Calculations on MgAl2HfO6 (space group Pmma) (Pmma order with 67% unlike pairs) with PBE0@PBE yield a calculated energy band gap of 6.19 eV.